First-principles data

Calculations on tetragonal AgCu$_{5}$ (P4/mmm, #123) with DFT (r2SCAN) yield a cell parameter a of 2.670 Å, a c-axis lattice parameter of 10.48 Å, a crystallographic density D$_{x}$ of 9.460 g/cm3, an average distance from each atom to its closest neighbor of 2.524 Å, a shortest Cu–X distance (X in the first shell) of 2.493 Å and a first-shell Cu bond distance (max.) of 2.735 Å. Calculations on Co4ZrTaSi4 (Cmmm) with DFT (r2SCAN) yield a cell parameter a of 5.167 Å, a unit-cell parameter b of 9.620 Å, a c-axis lattice parameter of 5.168 Å, a crystallographic density D$_{x}$ of 8.019 g/cm3, an average distance from each atom to its closest neighbor of 2.333 Å and a shortest Ta–X distance (X in the first shell) of 2.830 Å. With DFT (r2SCAN), we obtain for tetragonal ordered In$_{0.5}$Al$_{0.5}$P (P-4m2, #115) (biaxially strained by +2% in the (001) plane) a cell parameter a of 4.094 Å, a c-axis lattice parameter of 5.566 Å, a crystallographic density D$_{x}$ of 3.626 g/cm3, an average distance from each atom to its closest neighbor of 2.441 Å, a shortest In–X distance (X in the first shell) of 2.551 Å and a first-shell In bond distance (max.) of 2.551 Å. Calculations on trigonal In$_{3}$Al$_{3}$P$_{2}$Sb$_{4}$ (P3m1, #156) with DFT (r2SCAN) yield a cell parameter a of 4.335 Å, a c-axis lattice parameter of 21.43 Å, a crystallographic density D$_{x}$ of 4.638 g/cm3, an average distance from each atom to its closest neighbor of 2.591 Å, a shortest Al–X distance (X in the first shell) of 2.382 Å and a first-shell Al bond distance (max.) of 2.685 Å.